First-principles data

When the reaction N-H* + MoF6 → N-MoF5* + HF on a-Si₂N₂O surface with 1.7 NH₂ nm⁻², 3.4 OH nm⁻² and 3.4 NH nm⁻² (surface cell area 1.18 nm², p = 10 Pa) is calculated with transition-state theory on r2SCAN+rVV10 (remark: this method missed its lab check on sticking probabilities; includes a surface proton's move; its edge-sharing tetrahedra may be unusually reactive; one patch of a glass that a learned potential made; other bonds change too; the adsorbed by-product has given its proton to another atom; the slab has a lower form; with estimated vibrations), the log₁₀ of the net reaction rate per surface site (s⁻¹) at 150 °C, side reactions ignored is 0.6, the log₁₀ of the net reaction rate per surface site (s⁻¹) at 250 °C, side reactions ignored is 0.4, the log₁₀ of the net reaction rate per surface site (s⁻¹) at 350 °C, side reactions ignored is 0.1 and the log₁₀ of the net reaction rate per surface site (s⁻¹) at 450 °C, side reactions ignored is -0.1.
When an O atom (bonded to 2 In and 2 Zn; to 3 In and 2 Zn without the defect; 3.41 Å from the defect) at an O vacancy (charge +2; the missing O was bonded to 4 In; nearest metals In at 2.4 Å, In at 2.4 Å, In at 2.5 Å, In at 2.7 Å and Zn at 3.0 Å) in amorphous In-Zn mixed oxide with a molar In-to-Zn ratio of 1:2 is calculated with r²SCAN (remark: not checked against measurements; a learned potential made the glass; the structure isn't a minimum in HSE06; without the cell's charged background, about 0.2 eV higher per unit of positive charge; with the core hole its sign may differ), the O 1s BE shift (initial state only) vs. mean O BE of the defect-free film is 0.00 eV and the initial-state O 1s core-level shift (CLS) from the same atom's binding energy in the pristine structure is -0.25 eV.
We ran RPBE//r2SCAN+rVV10 on the reaction O-H* + MoOCl4 → O-MoOCl3* + HCl (first ligand exchange) on hydroxylated (1̄11) surface of monoclinic HfO₂, bearing 2.3 terminal and 2.3 bridging OH groups per square nanometre (1.31 nm² surface cell) (remark: not checked against measurements) and found that its pre-reaction adsorption energy, negative when bound is 0.01 eV, its energy of reaction between isolated reactants and isolated products is -0.11 eV, its E_rxn at the most stable site found (separated products vs. separated reactants) is -0.08 eV, its E(adsorbed products) − E(separated reactants), before desorption is 0.04 eV and its product desorption energy is -0.15 eV.
When an In atom (bonded to 5 O at 2.05 to 2.37 Å) in amorphous In-Ga-Zn-O (In:Ga:Zn = 10:1:1) (undefected host, quenched structure no. 3) is calculated with HSE06 on r2SCAN geometries (remark: such values missed their lab check, which had only other elements; a learned potential made the glass), the ¹¹⁵In quadrupolar coupling constant C_Q is -141 MHz.
When the removal of one surface atom as SiH4(g) on initially bare CoSi2(111), ending in a Si-Co-Si trilayer, after adsorbing 24.6 H per nm² (1.10 nm² cell) is calculated with r2SCAN+rVV10 (remark: not checked against measurements; a rebuilt layer, which a real surface needn't reach; an upper bound), the removal energy at the easiest site found, with any ligands taken from the surface is 0.02 eV.
When the gas-phase dissociative ionization e⁻ + GaMe2(NMe3) → GaMe(NMe3)⁺ + CH3 + 2 e⁻ is calculated with PBE0-D3(BJ)//ωB97X-D3(BJ) (remark: not checked against measurements), the thermochemical threshold at 0 K is 7.96 eV.
We ran RPBE on rescaled PBEsol geometries on a foreign Ag atom on the (111) crystal face of cubic Ni (Fm3̄m) ((332) vicinal, no reconstruction, step B (close-packed, triangular microfacet), 11.3 Å terraces, 1 Ag/7.3 Å of step, vs. first-layer Ag_Ni at mid-terrace) (remark: not checked against measurements) and found that its site energy for substitution of a step-edge Ni atom is -0.39 eV, its site energy of the solute embedded in the lower terrace in place of a top-layer nickel atom at the step foot is 0.68 eV, its site energy of the solute adsorbed at the step, with a bulk reservoir for the extra nickel atom is -0.37 eV and its E_site (solute adatom on the terrace, μ_Ni = E_bulk per atom) is -0.01 eV.
When an O atom (bonded to 3 Ga; 2.73 Å from the defect) at interstitial H (charge -1; as a hydroxyl; nearest metals Ga at 2.4 Å, Ga at 2.7 Å, Ga at 3.6 Å, Ga at 3.7 Å and Ga at 3.7 Å) in amorphous Ga2O3 is calculated with r²SCAN (remark: such values missed their lab check; a learned potential made the glass; metals trap two of the electrons, and in HSE06 such forms are almost never as stable as charge +1), the ¹⁷O quadrupole coupling constant (C_Q) is 5.79 MHz and the ηQ is 0.75.